Simulation summary

Calculations on an In atom (bonded to 6 O at 2.08 to 2.54 Å) in amorphous InGaZnO4 (defect-free, quenched sample 2) with r²SCAN with semicore states (remark: such values missed their lab check, which had only other elements; a learned potential made the glass; the sign means little, as η is near 1) yield a ¹¹⁵In NMR quadrupolar coupling parameter C_Q of -123 MHz.